DFT results

crystal & space group & theory & result \\
\hline
Li$_5$TaO$_5$ & C2/m & r2SCAN & calculated energy gap 4.29 eV \\
Na$_2$Cu$_2$MoO$_6$ & C2 & PBEsol & mean distance between the molybdenum site and the 6 closest atoms 1.935 Å \\